crystal; symmetry; method; n (HSE06); HSE06-calculated refractive-index anisotropy Δn; measured
ilmenite-type ZnTiO3; R-3; HSE06, on the structure from r2SCANh, of the electrons alone, at long wavelengths; 2.179; 0.194; -
PtVO4; I41md; HSE06, on the structure from r2SCAN+U, of the electrons alone, at long wavelengths; 2.848; 0.214; -
gittinsite (CaZrSi2O7); -; HSE06, on the structure from r2SCAN+rVV10, of the electrons alone, at long wavelengths; 1.747; 0.042; refractive index = 1.736 (gittinsite, at 589 nm)
Au8GeS6; Pna21; HSE06, on the structure from r2SCAN, of the electrons alone, at long wavelengths; 2.814; 0.191; -
MgSc2O4; Fd-3m; HSE06, on the structure from r2SCAN, of the electrons alone, at long wavelengths; 1.867; 0.000; -
GeVO4; I41md; HSE06, on the structure from r2SCAN+U, of the electrons alone, at long wavelengths; 2.354; 0.041; -
Ba3Lu4O9; R3; HSE06, on the structure from r2SCAN, of the electrons alone, at long wavelengths; 1.940; 0.024; -
Zn2SnS4; I-42m; HSE06, on the structure from r2SCANh, of the electrons alone, at long wavelengths; 2.304; 0.058; -
Er3O4Cl; Cmcm; HSE06, on the structure from r2SCAN, of the electrons alone, at long wavelengths; 1.849; 0.026; -
MgNi4O8; R-3m; HSE06, on the structure from r2SCAN+U, of the electrons alone, at long wavelengths; 2.570; 1.106; -
BaTi6O13 (barium hexatitanate); P-1; HSE06, on the structure from r2SCANh, of the electrons alone, at long wavelengths; 2.250; 0.077; -
Ba3In2O6; I4/mmm; HSE06, on the structure from r2SCANh, of the electrons alone, at long wavelengths; 1.984; 0.050; -
SnNb2O6 (tin niobate); C2/c; HSE06, on the structure from r2SCANh, of the electrons alone, at long wavelengths; 2.389; 0.247; -
CaIn2O4 (calcium indate); Fd-3m; HSE06, on the structure from r2SCAN, of the electrons alone, at long wavelengths; 1.876; 0.000; -
iron metagermanate clinopyroxene; -; HSE06, on the structure from r2SCAN+U, of the electrons alone, at long wavelengths; 1.910; 0.053; -